Calculated properties

According to harmonic transition-state theory on rev-vdW-DF2, the reaction Rh(cod)(Cp)* → Rh(Cp)* + cod* on Rh(211) precovered with 1.1 (Cp) per nm² (1.78 nm² cell, cod: 1,5-cyclooctadiene) (remark: this method missed its lab check on clean surfaces' barriers; DFT didn't follow the whole path; may be too fast, as any rise to the separated fragments isn't counted) has a log10 of the reaction probability per collision from the gas (300 °C, if the layer doesn't block it) of 0.0.
According to HSE06 (partly with r2SCAN force constants) + T-matrix, interstitial hydrogen in baddeleyite-type hafnia (charge state +1) (remark: not checked against measurements; the defect's scattering is probably a little low; a charged defect's resonance can depend on the cell's size; the host's anharmonic force constants fit less well than usual) has a lowest resonant phonon-scattering frequency (sharp or broad, from the scattering phase shifts) of 8.1 THz.
At the r2SCAN+rVV10 level, the etch step (*C)2(*CH)CH + HCl(g) → (*C)(*CH)CHCl + *CH (HCl breaking the C-C back bond) on C(100)-(2×1) diamond surface bearing two H per surface dimer, one on each atom (cell area 1.01 nm²) (remark: charges from the smooth valence density) shows a Bader charge of the reacting Cl atom at the transition state of -0.50 e and a Bader charge of the reacting H atom at the transition state of 0.06 e.
At the B2GP-PLYP-D3(BJ)//ωB97X-D3(BJ) level, the ion-pair channel of gas-phase ScCl3(thf) under electron impact, e⁻ + ScCl3(thf) → ScCl3⁻ + C4H8O•⁺ + e⁻ (thf: tetrahydrofuran) (remark: not checked against measurements) shows a thermochemical threshold energy at 0 K of 9.32 eV.
At the LAK on r2SCAN geometries level, an O atom (bonded to 1 In and 3 Zn; 3.49 Å from the defect) at interstitial H (charge -1; as H on metal; nearest metals Zn at 1.7 Å, Zn at 1.7 Å, Zn at 2.9 Å, Zn at 3.1 Å and Zn at 3.2 Å) in amorphous In-Zn-O with In:Zn = 1:5 (remark: such values missed their lab check; a learned potential made the glass; usually not the lowest form at this charge) shows a quadrupole coupling C_Q of ¹⁷O of -2.23 MHz.
According to r2SCAN+rVV10, the reaction Ga-O + H2O → Ga-OH + H-O of one molecule with one Ga-O bond in InGaZnO4 in non-crystalline form (product end of the path, representative 1.84 Å Ga–O bond, Ga with 4 O, departing O with 2 Ga and 1 Zn at 115° and 122° to the bond) (remark: a learned potential made the glass; other bonds change too; the attacked bond doesn't fully break) has a distance from the attacked Ga to the leaving O of 2.02 Å, a distance from the attacked Ga to the molecule's O of 1.99 Å, a distance from the molecule's O to the transferred H of 2.50 Å and a distance from the leaving O to the transferred H of 1.00 Å.
According to DFT-LDA, hafnium-doped wurtzite AlN (6.25% of the cation sites) with 2.08% compensating cation vacancies ((0001) film under -2% biaxial strain, one quasirandom Al44Hf3N48 supercell, lowest of the unconstrained polarization-reversal paths found, 48 f.u. reversed) (remark: not checked against measurements) has a switching barrier of 85.7 meV per formula unit.
According to r²SCAN, the recoil ejection of H from the surface of initially clean asymmetric-dimer Si(100)-p(2×2) with HCl added to a coverage of 6.8 × 10¹⁴ cm⁻² (hydrogen at a depth of 1.87 Å from the slab's highest atom, attached through 1 H–Si bond, recoiling perpendicularly outward, 0 K, 1.18 nm² cell) has a length of its H-Si bond to the surface (before the kick) of 1.48 Å and a Bader charge of the kicked H (before the kick) of -0.58 e.
At the r2SCAN+rVV10 level, the etch step (*Ge)2GeF2 + F(g) → (*Ge)GeF3 + *Ge• (F• breaking the Ge-Ge back bond; once the site has reacted with 1 F2) on mono-F-terminated Ge(111), one F per top-layer Ge (1.25 nm² supercell) (remark: an adsorbed atom starts beneath the surface; its electronic state is in doubt) shows a length of the new Ge-F bond in the product of 1.73 Å.
At the optB88-vdW//rev-vdW-DF2 level, CH2CC* → CHCC* + H* on Co/Si-terminated CoSi2(110) (remark: not checked against measurements) shows a reaction energy (each species adsorbed separately) of 0.11 eV.
At the r2SCAN+rVV10 level, B3-type Al0.75Sc0.25N with cation-site occupancies of 4.17% Zn and 4.17% Zr (cell and ions relaxed to zero stress, single Al32Sc12Zr2Zn2N48 SQS cell) shows an effective coordination number of Zr of 4.0, a mean bond length of Zr of 2.063 Å, an effective coordination number of N of 3.8 and a mean bond length of N of 1.945 Å.
According to r2SCAN+rVV10//rev-vdW-DF2, the reaction Al(CH3)2ClI* + ZrI3* → Zr(CH3)I3* + Al(CH3)ClI* on Al-terminated D023-ZrAl3(110) (remark: this method puts whole depositions too far uphill) has a reaction energy (each species adsorbed separately) of -0.84 eV.
According to r²SCAN, an O atom (bonded to 1 In, 1 Ga and 2 Zn; 2.52 Å from the defect) at interstitial H (charge -1; as H on metal; nearest metals Ga at 1.6 Å, Ga at 1.9 Å, Zn at 3.1 Å, In at 3.1 Å and Ga at 3.4 Å) in amorphous multicomponent oxide with In, Ga and Zn cations in a mole ratio of 2:1:2 (remark: such values missed their lab check; a learned potential made the glass; usually not the lowest form at this charge; includes a lasting rearrangement of the glass) has a quadrupole coupling C_Q of ¹⁷O of 4.13 MHz and a field-gradient asymmetry η of 0.67.
At the G0W0@ωB97X-D3(BJ)//ωB97X-D3(BJ) level, gaseous Ni(C2Me2)(CO)3 (name: (2-butyne)tricarbonylnickel) (remark: not checked against measurements) shows a binding energy of occupied level 7 (counted from the highest, with levels of like energy grouped) of 14.7 eV, a binding energy of occupied level 8 (counted from the highest, with levels of like energy grouped) of 14.8 eV, a binding energy of occupied level 9 (counted from the highest, with levels of like energy grouped) of 15.2 eV, a binding energy of occupied level 10 (counted from the highest, with levels of like energy grouped) of 15.2 eV, a binding energy of occupied level 11 (counted from the highest, with levels of like energy grouped) of 15.7 eV and a binding energy of occupied level 12 (counted from the highest, with levels of like energy grouped) of 15.7 eV.
At the rev-vdW-DF2//r2SCAN+rVV10 level, a neutral Sb atom on Si's site in H-covered Si(001)-2×1, strained by +1.5% in its plane (2.44 nm² cell) (remark: r2SCAN+rVV10 missed its lab check; a state is metallic, and so sensitive to the k-mesh) shows a segregation energy from the ninth atomic layer to the sixth atomic layer (negative if favourable) of -0.01 eV and a segregation energy from the ninth atomic layer to the top atomic layer, with that site's H gone to the gas as ½ H2 (negative if favourable) of -1.21 eV.
At the r2SCAN on r2SCAN+rVV10 geometries level, a C atom (bonded to 3 H and C; C-C 1.53 Å; one of 3 alike) of intact adsorbed Hf(NEtMe)4 on α-cristobalite SiO2(101) slab with a surface F density of 4.9 atoms/nm² (adsorbed at an areal density of 0.61/nm²) shows a Bader charge of C (ground state) of 0.03 e, a Bader charge of C (with the core hole, counting its charge) of -1.10 e, an adsorbate's gain of Bader electrons with the core hole (which overstates the charge transfer) of 0.06 and a range of the initial-state C 1s shifts over the like atoms (highest less lowest) of 0.11 eV.